DFT results

MnTeSe [P3m1]
functional: r²SCAN+rVV10
volume: 23 Å³ per atom